First-principles data

amorphous SiO2 with 4.1×10¹⁴ OH/cm², dicarbonyl(methylcyclopentadienyl)(nitrosyl)molybdenum adsorbed on a full inhibitor layer of acetic acid (bound by AcOH + OH* → C2H3O2* + H2O; 3.4 per nm²), simulation cell cross-section 1.45 nm² by transition-state theory on r2SCAN+rVV10 (remark: not checked against measurements; one patch of a glass that a learned potential made; the slab has a lower form; with estimated vibrations) → Arrhenius activation energy of molecular desorption (250 °C) 0.62 eV, log10 of the prefactor of molecular desorption in s⁻¹ (250 °C) 17.9, log10 of the rate constant of molecular desorption in s⁻¹ (150 °C) 10.5, log10 of the rate constant of molecular desorption in s⁻¹ (250 °C) 11.9, log10 of the rate constant of molecular desorption in s⁻¹ (350 °C) 12.9
amorphous HfO2 with 6.7×10¹⁴ OH/cm², HfCl4 adsorbed on a full inhibitor layer of 1,2,4-triazole (bound by triazole + OH* → C2H2N3* + H2O; 4.2 per nm²), less one molecule per cell,, simulation cell cross-section 1.19 nm² by transition-state theory on HSE06-D3(BJ)//r2SCAN+rVV10 (remark: not checked against measurements; one patch of a glass that a learned potential made; the adsorbed precursor has a lower state, perhaps behind a barrier; with estimated vibrations) → Arrhenius activation energy of molecular desorption (250 °C) 1.51 eV, log10 of the rate constant of molecular desorption in s⁻¹ (150 °C) -0.4, log10 of the rate constant of molecular desorption in s⁻¹ (250 °C) 3.0, log10 of the rate constant of molecular desorption in s⁻¹ (350 °C) 5.3
bare (0001) face of ruthenium, tricarbonyl(trimethylenemethane)ruthenium adsorbed on a full inhibitor layer of (dimethylamino)dimethyl(octyl)silane (bound by SiMe2(nOct)(NMe2) → SiC12H28N* + ½ H2; 1.9 per nm²), simulation cell cross-section 1.57 nm² by transition-state theory on rev-vdW-DF2//r2SCAN+rVV10 (remark: not checked against measurements; it binds more strongly between the inhibitors; with estimated vibrations) → Arrhenius activation energy of molecular desorption (250 °C) 0.72 eV, log10 of the rate constant of molecular desorption in s⁻¹ (150 °C) 9.0, log10 of the rate constant of molecular desorption in s⁻¹ (250 °C) 10.6, log10 of the rate constant of molecular desorption in s⁻¹ (350 °C) 11.7
bare W(110), MoCl5 adsorbed on a full inhibitor layer of pinacolborane (bound by HBpin → BC6H12O2* + ½ H2; 2.7 per nm²), less one molecule per cell,, 1.48 nm² cell by transition-state theory on rev-vdW-DF2//r2SCAN+rVV10 (remark: not checked against measurements; with estimated vibrations) → Arrhenius activation energy of molecular desorption (400 °C) 6.03 eV, log10 of the rate constant of molecular desorption in s⁻¹ (250 °C) -39.4, log10 of the rate constant of molecular desorption in s⁻¹ (400 °C) -26.5, log10 of the rate constant of molecular desorption in s⁻¹ (550 °C) -18.2
bare (111) face of copper, bis(ethylcyclopentadienyl)ruthenium adsorbed on a full inhibitor layer of 1,2,4-triazole (bound by triazole → C2H2N3* + ½ H2; 5.4 per nm²), less one molecule per cell,, simulation cell cross-section 1.48 nm² by transition-state theory on r2SCAN+rVV10 (remark: not checked against measurements; with estimated vibrations) → Arrhenius activation energy of molecular desorption (250 °C) 0.65 eV, log10 of the prefactor of molecular desorption in s⁻¹ (250 °C) 18.2, log10 of the rate constant of molecular desorption in s⁻¹ (150 °C) 10.5, log10 of the rate constant of molecular desorption in s⁻¹ (250 °C) 12.0, log10 of the rate constant of molecular desorption in s⁻¹ (350 °C) 13.0
β-Si3N4(0001) with 6.0 OH and 6.0 NH per nm², carrying the product of O-H* + Ru(acac)2(CO)2 → O-Ru(acac)(CO)2* + Hacac, H2 adsorbed, simulation cell cross-section 1.50 nm² by transition-state theory on r2SCAN+rVV10 (remark: not checked against measurements; the precursor's own reaction is doubtful; the slab has a lower form) → Arrhenius activation energy of molecular desorption (250 °C) 0.27 eV, log10 of the prefactor of molecular desorption in s⁻¹ (250 °C) 15.5, log10 of the rate constant of molecular desorption in s⁻¹ (150 °C) 12.2, log10 of the rate constant of molecular desorption in s⁻¹ (250 °C) 12.8
model native oxide of Mo: a-MoO3, 4.1 OH nm⁻², (1,3-cyclohexadiene)(p-cymene)ruthenium adsorbed, simulation cell cross-section 1.46 nm² by transition-state theory on rev-vdW-DF2//r2SCAN+rVV10 (remark: not checked against measurements; one patch of a glass that a learned potential made) → Arrhenius activation energy of molecular desorption (250 °C) 1.41 eV, log10 of the rate constant of molecular desorption in s⁻¹ (150 °C) 2.0, log10 of the rate constant of molecular desorption in s⁻¹ (250 °C) 5.2, log10 of the rate constant of molecular desorption in s⁻¹ (350 °C) 7.3, log10 of the rate constant of molecular desorption in s⁻¹ (450 °C) 8.9
bare (110) face of molybdenum, MoCl5 adsorbed on a full inhibitor layer of (dimethylamino)dimethyl(octyl)silane (bound by SiMe2(nOct)(NMe2) → SiC12H28N* + ½ H2; 2.6 per nm²), less one molecule per cell,, simulation cell cross-section 1.54 nm² by transition-state theory on optB88-vdW//r2SCAN+rVV10 (remark: not checked against measurements; the inhibitors move aside, over an unknown barrier; with estimated vibrations) → Arrhenius activation energy of molecular desorption (400 °C) 6.24 eV, log10 of the rate constant of molecular desorption in s⁻¹ (250 °C) -42.1, log10 of the rate constant of molecular desorption in s⁻¹ (400 °C) -28.7, log10 of the rate constant of molecular desorption in s⁻¹ (550 °C) -20.2
clean (100) surface of TiN, MoO2Cl2 adsorbed on a full inhibitor layer of methanesulfonic acid (bound by MeSO3H → CH3SO3* + ½ H2; 5.6 per nm²), less one molecule per cell,, simulation cell cross-section 1.78 nm² by transition-state theory on optB88-vdW//r2SCAN+rVV10 (remark: not checked against measurements; its electronic state is in doubt; with estimated vibrations) → Arrhenius activation energy of molecular desorption (400 °C) 1.45 eV, log10 of the rate constant of molecular desorption in s⁻¹ (250 °C) 5.1, log10 of the rate constant of molecular desorption in s⁻¹ (400 °C) 8.2, log10 of the rate constant of molecular desorption in s⁻¹ (550 °C) 10.2
Si0.5Ge0.5(100) surface with each dimer's Si bearing OH and its Ge bearing H, on alternate sides of the dimer row, MoCl5 adsorbed on a full inhibitor layer of (dimethylamino)trimethylsilane (bound by SiMe3(NMe2) + H* → SiC3H9* + C2H7N; 3.3 per nm²), less one molecule per cell,, simulation cell cross-section 1.22 nm² by transition-state theory on optB88-vdW//r2SCAN+rVV10 (remark: not checked against measurements; an electron may have moved between the precursor and the surface; one random arrangement of the alloy; with estimated vibrations) → Arrhenius activation energy of molecular desorption (400 °C) 1.16 eV, log10 of the rate constant of molecular desorption in s⁻¹ (250 °C) 5.2, log10 of the rate constant of molecular desorption in s⁻¹ (400 °C) 7.7, log10 of the rate constant of molecular desorption in s⁻¹ (550 °C) 9.3
a-WO3 (4.1 OH nm⁻²), modelling the native oxide of tungsten, bearing the surface product of O-H* + MoO2Br2 → O-MoO2Br* + HBr, H2 adsorbed, simulation cell cross-section 1.46 nm² by transition-state theory on HSE06-D3(BJ)//r2SCAN+rVV10 (remark: not checked against measurements; one patch of a glass that a learned potential made) → Arrhenius activation energy of molecular desorption (250 °C) 0.06 eV, log10 of the rate constant of molecular desorption in s⁻¹ (150 °C) 11.9, log10 of the rate constant of molecular desorption in s⁻¹ (250 °C) 12.0, log10 of the rate constant of molecular desorption in s⁻¹ (350 °C) 12.1, log10 of the rate constant of molecular desorption in s⁻¹ (450 °C) 12.2
amorphous Ta2O5 with 4.7 OH per nm², carrying the product of O-H* + Ru(acac)3 → O-Ru(acac)2* + Hacac, H2 adsorbed, 1.27 nm² cell by transition-state theory on r2SCAN+rVV10 (remark: not checked against measurements; a structure isn't fully relaxed; one patch of a glass that a learned potential made; the slab has a lower form) → Arrhenius activation energy of molecular desorption (250 °C) 0.62 eV, log10 of the prefactor of molecular desorption in s⁻¹ (250 °C) 15.2, log10 of the rate constant of molecular desorption in s⁻¹ (150 °C) 7.8, log10 of the rate constant of molecular desorption in s⁻¹ (250 °C) 9.2, log10 of the rate constant of molecular desorption in s⁻¹ (350 °C) 10.2, log10 of the rate constant of molecular desorption in s⁻¹ (450 °C) 10.9
amorphous Al2O3 with 7.2×10¹⁴ OH/cm², bis(acetylacetonato)dioxomolybdenum adsorbed on a full inhibitor layer of aniline (bound by aniline + OH* → C6H6N* + H2O; 4.5 per nm²), simulation cell cross-section 1.11 nm² by transition-state theory on HSE06-D3(BJ)//r2SCAN+rVV10 (remark: not checked against measurements; crowded by its periodic images; one patch of a glass that a learned potential made; the slab has a lower form; with estimated vibrations) → Arrhenius activation energy of molecular desorption (250 °C) 0.80 eV, log10 of the rate constant of molecular desorption in s⁻¹ (150 °C) 9.0, log10 of the rate constant of molecular desorption in s⁻¹ (250 °C) 10.9, log10 of the rate constant of molecular desorption in s⁻¹ (350 °C) 12.1
amorphous RuO2 film on Ru(0001) bearing 3.8 OH/nm² (model of the native oxide on Ru), HfCl4 adsorbed on a full inhibitor layer of pyridine (bound by pyridine → pyridine*; 1.9 per nm²), less one molecule per cell,, simulation cell cross-section 1.57 nm² by transition-state theory on optB88-vdW//r2SCAN+rVV10 (remark: not checked against measurements; a better pose may have been missed; its electronic state is in doubt; one patch of a glass that a learned potential made; with estimated vibrations) → Arrhenius activation energy of molecular desorption (250 °C) 2.47 eV, log10 of the rate constant of molecular desorption in s⁻¹ (150 °C) -10.8, log10 of the rate constant of molecular desorption in s⁻¹ (250 °C) -5.1, log10 of the rate constant of molecular desorption in s⁻¹ (350 °C) -1.3
clean c-TaN(100), distorted, HfCl4 adsorbed on a full inhibitor layer of aniline (bound by aniline → C6H6N* + ½ H2; 3.9 per nm²), less one molecule per cell,, simulation cell cross-section 1.54 nm² by transition-state theory on rev-vdW-DF2//r2SCAN+rVV10 (remark: not checked against measurements; its electronic state is in doubt; the ideal slab's distortion is peculiar to this cell; with estimated vibrations) → Arrhenius activation energy of molecular desorption (250 °C) 2.45 eV, log10 of the rate constant of molecular desorption in s⁻¹ (150 °C) -11.2, log10 of the rate constant of molecular desorption in s⁻¹ (250 °C) -5.6, log10 of the rate constant of molecular desorption in s⁻¹ (350 °C) -1.9
hydroxylated (0001) face of hexagonal La2O3 at an areal OH density of 10.0 nm⁻², MoO2Cl2 adsorbed on a full inhibitor layer of aniline (bound by aniline + OH* → C6H6N* + H2O; 3.3 per nm²), less one molecule per cell,, simulation cell cross-section 1.20 nm² by transition-state theory on r2SCAN+rVV10 (remark: not checked against measurements; the slab has a lower form; the surface has many forms, and lower ones may exist; with estimated vibrations) → Arrhenius activation energy of molecular desorption (400 °C) 1.53 eV, log10 of the prefactor of molecular desorption in s⁻¹ (400 °C) 18.4, log10 of the rate constant of molecular desorption in s⁻¹ (250 °C) 3.6, log10 of the rate constant of molecular desorption in s⁻¹ (400 °C) 6.9, log10 of the rate constant of molecular desorption in s⁻¹ (550 °C) 9.0